Simulation summary

DFT (r2SCAN) gives MgCdZn3Te5 [Imm2] an energy of formation of -0.6 eV/atom. SevenNet-0 (machine-learned potential) gives TaTi4Al5 [P4/mmm] an energy of formation of -0.4 eV/atom. LAK predicts that TiAuAl [F-43m] has an energy of formation of -0.4 eV/atom. hybrid DFT (HSE06) predicts that Al8AsN7 [F-43m] (remark: doubtful: it includes the strain energy of another functional's geometry) has an energy of formation of -1.1 eV/atom.